First-principles data

r2SCAN run on Tl2BiU3O12 [R-3m] finished: local magnetic moment on Bi = 0.10 Bohr magnetons, local magnetic moment on U = 0.04 Bohr magnetons
r2SCAN run on C3Mn2Mo4Zn3 [C2/c, No. 15] finished: local magnetic moment on Mn = 2.82 Bohr magnetons
r²SCAN+rVV10 run on Cl8NaNpTl2 [P2/m, No. 10] finished: local magnetic moment on Tl = -0.12 Bohr magnetons, local magnetic moment on Np = 2.81 Bohr magnetons
r²SCAN+rVV10 run on BiLa4Sb2 [I-42d, No. 122] finished: local magnetic moment on La = 0.15 Bohr magnetons
r2SCAN run on CeLaO2S [P3m1, No. 156] finished: local magnetic moment on Ce = 0.91 Bohr magnetons
r2SCAN run on Ba2CsH11Mn2 [I4/mmm, No. 139] finished: local magnetic moment on Ba = 0.03 Bohr magnetons, local magnetic moment on Mn = 2.98 Bohr magnetons
r2SCAN run on AgInCr4S8 [F-43m] finished: local magnetic moment on Cr = 2.78 Bohr magnetons
r2SCAN run on Li2ZnRhF8 [Cmmm] finished: local magnetic moment on Rh = 0.56 Bohr magnetons
r²SCAN+rVV10 run on Np2PaRb3Te6 [C2/m, No. 12] finished: local magnetic moment on Pa = 1.46 Bohr magnetons, local magnetic moment on Np = 3.92 Bohr magnetons
r2SCAN run on PuSb4O12 [Im-3] finished: local magnetic moment on Pu = 3.83 Bohr magnetons
r2SCAN run on CoRh6V2 [Fmmm, No. 69] finished: local magnetic moment on V = -0.34 Bohr magnetons, local magnetic moment on Co = 1.61 Bohr magnetons
r2SCAN run on Co2CuZr [P4/mmm, No. 123] finished: local magnetic moment on Zr = -0.23 Bohr magnetons, local magnetic moment on Co = 0.74 Bohr magnetons, local magnetic moment on Cu = -0.04 Bohr magnetons
r2SCAN run on CoNi2AuN [P4/mmm] finished: local magnetic moment on Co = 1.75 Bohr magnetons, local magnetic moment on Ni = 0.21 Bohr magnetons, local magnetic moment on N = 0.10 Bohr magnetons
r2SCAN run on AlIrLi4O6 [C2, No. 5] finished: local magnetic moment on Ir = 0.86 Bohr magnetons
r2SCAN run on EuO8S2Tl [P2/c, No. 13] finished: local magnetic moment on Eu = 6.00 Bohr magnetons
r2SCAN run on Eu3CmV4O16 [C222, No. 21] finished: Cm local moment m_Cm = 6.41 Bohr magnetons
r2SCAN run on Co4FeMn3 [P4/mmm, No. 123] finished: local magnetic moment on Fe = 2.96 Bohr magnetons
r²SCAN+U run on Ce2Cl6Rb [C2/c, No. 15] finished: local magnetic moment on Ce = 1.34 Bohr magnetons
r2SCAN run on Co3RhZr4 [R-3m, No. 166] finished: local magnetic moment on Rh = 0.31 Bohr magnetons
r2SCAN run on MnMoTiW [F-43m, No. 216] finished: local magnetic moment on Ti = -0.44 Bohr magnetons, local magnetic moment on W = -0.35 Bohr magnetons, local magnetic moment on Mo = 0.20 Bohr magnetons, local magnetic moment on Mn = 1.56 Bohr magnetons
r²SCAN+rVV10 run on Np(IO3)4 [P42/n] finished: local magnetic moment on Np = 2.66 Bohr magnetons
r2SCAN run on Sc2Zn3Zr [P4/mmm, No. 123] finished: local magnetic moment on Sc = 0.08 Bohr magnetons, local magnetic moment on Zr = 0.18 Bohr magnetons
r2SCAN run on MnMoNbTa [F-43m, No. 216] finished: local magnetic moment on Ta = -0.27 Bohr magnetons, local magnetic moment on Nb = -0.32 Bohr magnetons, local magnetic moment on Mo = 0.17 Bohr magnetons, local magnetic moment on Mn = 1.34 Bohr magnetons
r²SCAN+U+rVV10 run on CrF3·3H2O [R3m, No. 160] finished: local magnetic moment on Cr = 2.39 Bohr magnetons